First-principles data

crystal; case; theory; remark; result
free-standing ZrO2 slab (parent phase: polar orthorhombic Pca21, orientation: (111), cation layers: 3); polar axis along c, 4 O per surface replaced by 2 F each, per 46 Å² cell; PBEsol on r²SCAN+rVV10 geometries; "not checked against measurements; includes the effect of the field from its faces' net charge; it may have no barrier to the lower form; only metastable"; "area-normalized excess energy ΔE/2A (average of both faces, relative to the crystal and free HF and H2O at 0 K) -0.869 J/m^2; energy measured from bulk monoclinic (P21/c) and reservoirs of free HF and H2O at 0 K -361.5 meV per cation; ΔE per O → 2 F exchange vs. the bare slab (HF in, H2O out, negative if favorable) -1.501 eV"
free-standing HfO2 slab (parent phase: polar orthorhombic Pca21, orientation: (111), cation layers: 5); polar c axis, coverage of 1 H2O per 45 Å² on each face; LDA on r²SCAN+rVV10 geometries; "not checked against measurements; includes the effect of the field from its faces' net charge"; "surface excess energy per unit area relative to the parent crystal and gaseous H2O at 0 K, averaged over both sides 0.936 J/m^2; relative energy ΔE taking the bulk m-phase (P21/c) and isolated H2O at 0 K as zero 311.1 meV per cation"